DFT results

| Formula | Symmetry | Functional | Remark | E_mix (ref. BaSnN₂ and SrSnN₂, both I-42d) [meV atom⁻¹] |
|---|---|---|---|---|
| BaSrSn2N4 | I-4 | RPA@r2SCAN | doubtful: the cell and its end members may not have kept one structure | 12.99 |